1. free-standing Hf0.5Zr0.5O2 slab (parent phase: polar orthorhombic Pca21, orientation: (101), cation layers: 8), polar axis c, Hf and Zr in alternate planes, at +1.5% biaxial strain, with 1 × (OH⁻ added on the positive face and H⁺ added on the negative face) per 38 Å² cell: r²SCAN+rVV10 (remark: not checked against measurements) in-plane stress along the cell's 5.11 Å edge (of the equally strained bulk crystal, positive if tensile) 6.12 GPa, in-plane stress perpendicular to the cell's 5.11 Å edge (of the equally strained bulk crystal, positive if tensile) 4.60 GPa, in-plane shear stress magnitude along the cell's 5.11 Å edge (of the equally strained bulk crystal) 0.05 GPa, surface stress along the cell's 5.11 Å edge (positive if tensile) -2.09 N/m, surface stress perpendicular to the cell's 5.11 Å edge (positive if tensile) 2.05 N/m, magnitude of the shear surface stress along the cell's 5.11 Å edge 0.64 N/m